Simulation summary

Q: What does r2SCAN give for chlorine in an interstitial position (Cl_i) in Al3Cu2 (#164) (after kicking one copper atom out of its site) (remark: not checked against measurements; a lower pair with a displaced host atom isn't counted)?
A: The formation energy relative to the most stable Cl site in the extreme Cu-rich limit, where a native defect has zero formation energy is 0.03 eV, the formation energy relative to the most stable Cl site in the extreme Al-rich limit, where a native defect has zero formation energy is 0.34 eV and the ΔEf relative to the most stable Cl site (midpoint chemical potentials) is 0.10 eV.